First-principles data

Task: estimate the r2SCAN molecular dynamics result for one impact of a neutral 25 eV Ar atom on reconstructed amorphous SiO2 with OH (0° off-normal, 0 K slab, initial line of flight 1.06 Å from O (z = 2.2 Å) and 1.50 Å from Si (z = 2.4 Å), depth z positive into the slab from the outermost host atom) (remark: the total energy wasn't well conserved; one trajectory, not a mean; a learned potential made the glass).
Answer: kinetic energy of the projectile (at 1.2 fs) 25.03 eV, kinetic energy of the projectile (at 7.1 fs) 24.90 eV, kinetic energy of the projectile (at 13 fs) 23.87 eV, kinetic energy of the projectile (at 19 fs) 19.24 eV, kinetic energy of the projectile (at 22.9 fs) 14.64 eV and kinetic energy of the projectile (at 27.1 fs) 11.07 eV

Q: What does LAK on r2SCAN geometries give for an O atom (bonded to 1 In, 1 Ga and 1 Zn at 1.81 to 2.14 Å) in amorphous In-Ga-Zn oxide (In:Ga:Zn = 1:2:1) (defect-free, quenched sample 7) (remark: such values missed their lab check; a learned potential made the glass)?
A: The quadrupole coupling C_Q of ¹⁷O is 4.90 MHz.

Q: What does HSE06 give for an O vacancy with added NH near the interface of amorphous SiO2 on β-Ga2O3(-201) (1.0 Å into the β-Ga2O3 from interface 1) (remark: one site in one model; the passivant doesn't stay bonded at the defect; this method missed its lab check)?
A: The isotropic N-14 hyperfine coupling of the atom with the most spin (charge state +1) is 27.6 MHz.

Task: estimate the r2SCAN result for an O atom (of a hydroxyl; neighbours Zn at 2.11 Å (which has 5 O), Zn at 2.13 Å (4 O), In at 2.32 Å (5 O); H at 0.989 Å; 0.99 Å from the defect) at interstitial H (charge +1; as a hydroxyl; nearest metals Zn at 2.4 Å, Zn at 2.5 Å, Zn at 2.6 Å, In at 2.7 Å and Zn at 3.0 Å) in amorphous In-Zn-O with In:Zn = 1:2 (remark: such values missed their lab check; a learned potential made the glass).
Answer: quadrupole coupling C_Q of ¹⁷O -4.50 MHz and field-gradient asymmetry η 0.77

Q: What does DD-r2SCAN give for the H_i-Hf_Al associate in alpha-alumina (net spin moment: 0 μB for charge +2, 1 μB for charge +1, metastable defect configuration for charge +1) (remark: one charge is never the lowest (negative U); the pair isn't bound at some charges; such values missed their lab check)?
A: The vertical emission energy if radiative (electron capture at charge +2) is 1.27 eV, the vertical photoionization energy (electron release from charge +1) is 3.67 eV, the vertical emission energy if radiative (hole capture at charge +1) is 6.48 eV and the vertical photoionization energy (hole release from charge +2) is 8.88 eV.

Task: estimate the rev-vdW-DF2 result for a bilayer of GaSe-type GaInS2 (S-Ga-In-S from the bottom) on PtSe2 in AbC CaaC stacking (stacking written from the bottom layer up, anion sites capitalized, lattice mismatch fully accommodated by strain) (remark: not checked against measurements).
Answer: electrostatic potential step (vacuum above minus below) -269.1 mV

Q: What does r2SCAN give for interstitial O near the interface of SiO2 on the polar faces of GaN (5.1 Å into the GaN from interface 2, the N face, (000-1), of GaN against SiO2, bonded to 4 Ga at charge +2, bonded to 3 Ga at charge -2) (remark: one site in one model; the same calculation in HSE06 missed its lab check)?
A: The effective correlation energy U (charge -1) is -1.04 eV.

Task: estimate the harmonic transition-state theory on RPBE//rev-vdW-DF2 result for decomposition of adsorbed SiClN(CH3)2 to adsorbed N(CH3)2 and adsorbed SiCl on Co/Si-terminated CoSi2(110).
Answer: log10 of the forward rate constant in s⁻¹ (200 °C) 10.1, log10 of the forward rate constant in s⁻¹ (300 °C) 10.7, log10 of the forward rate constant in s⁻¹ (400 °C) 11.1 and log10 of the backward rate constant in s⁻¹ (300 °C, per site at unit coverages) 4.0